DFT results

optB86b-vdW predicts that a neutral tellurium vacancy in HfTiSe2Te2 (space group #164) (54 atoms per supercell, pure elements as reference) (remark: doubtful: it includes the strain energy of another functional's geometry) has a defect formation enthalpy ΔH_f of 2.8 eV. OFR2 predicts that neutral yttrium on the aluminum site in YAlSn2 (space group #123) (32 atoms per supercell, pure elements as reference) (remark: doubtful: it includes the strain energy of another functional's geometry) has a defect formation enthalpy ΔH_f of -1.1 eV.